Computed values

intermetallic ScTiAg<sub>8</sub> (P4/m, tetragonal)
functional: DFT (PBEsol)
V/N: 16.7 A^3/atom

rubidium sodium indium chloride Rb<sub>2</sub>NaInCl<sub>6</sub> (Fm-3m, cubic)
functional: DFT (PBEsol)
V/N: 27.9 A^3/atom